First-principles data

According to r2SCAN meta-GGA, In5Ga2Sb3As4 (space group R3m) (-3.6% uniaxial strain along [0001]) has a V/N of 29 A^3/atom.

According to r2SCAN meta-GGA, Al2NP (space group P3m1) (-1% biaxial strain in the (0001) plane) has a lowest zone-center optical phonon frequency (negative if imaginary) of 86.88 1/cm.

According to DFT (PBEsol), KNaLiSb (space group R3m) (remark: without LO-TO splitting) has a highest Γ-point phonon frequency of 308 1/cm.

According to RS-DDH, alpha-Bi2SeO5 (+1.6% biaxial strain in the (100) plane, other dimensions held) has a calculated band gap of 4.5 eV.

In experiments on Sc2Se3 (Fddd), the band gap is 2.13 eV. According to evGW0@PBEsol, Sc2Se3 (space group R-3c) has a calculated band gap of 2.6 eV.

At the r2SCAN meta-GGA level, InB3As2Sb2 (space group R3m) shows a density of 5.808 g cm⁻³, a ⟨dNN⟩ of 2.203 angstrom, a length of lattice vector a of 3.761 angstrom, a lattice parameter c of 37.86 angstrom and an average of the 4 shortest interatomic distances from the B site of 2.248 angstrom.

According to LAK, Pb2FeWO6 (space group Fm-3m) has a density of states within about 0.2 eV of the Fermi energy of 0.197 states/eV per atom, a spin polarization ratio near the Fermi energy of -100 % and a maximum site-projected spin moment of 3.924 Bohr magnetons.

At the PBEsol+DMFT level, LiCaRuGa3 (space group R3m) shows a calculated band gap of 0.0 eV.

According to DFT (PBEsol), K5AuP2 (space group R-3m) (remark: doubtful) has an average electronic part of the relative permittivity of 6.116 and a direction-averaged n(0) of 2.473.

According to HSE12, Cu3In2 (space group P-3m1) (on the lattice of Ag3In2) has a calculated band gap of 0.0 eV.

According to r2SCAN+rVV10, Zr4Fe2Pt2Bi3Sb (space group C2) has a formation energy per atom of -0.6 eV per atom.

At the r2SCAN meta-GGA level, Sn2OBr2 (space group C2/m) shows a reciprocal of the direction-averaged inverse hole effective mass of 0.736 m_0.

According to optB88-vdW, BaPdSe (space group Cmcm) has a density of states within about 0.4 eV of the Fermi energy of 0.066 states/eV per atom.

According to r2SCAN meta-GGA, Sr2Tl3GaP4 (space group Cm) has a V/N of 26 A^3/atom.

At the r2SCAN meta-GGA level, Au4AgSn3 (space group Pmm2) shows a density of states within about 0.2 eV of the Fermi energy of 0.369 states/eV per atom.

According to SevenNet-l3i5 (machine-learned potential), LaAgGa2Al (space group Imm2) has a bulk elastic modulus of 73 GPa.